Calculated properties

## TiWCu [P4/nmm]
AM05 results
formation energy: -0.12 eV per atom

## CaCuAl [P-62m]
LDA results
formation energy: -0.28 eV per atom